crystal, space group, functional, remark, volume [Å³/atom]
AcLa2Na3Te6, "C2/m, #12", PET-OMat-S (machine-learned potential), -, 35.9
Si5Se7, "C2/m, #12", HISS, doubtful: it relaxed to a cell whose proportions differ from the given one's by over 8%, 23.0
La2PtCuZn4, Amm2, PET-MAD-S 1.6 (machine-learned potential), -, 19.6
CuNa2KO2, "I4/mmm, #139", SOGGA, -, 16.2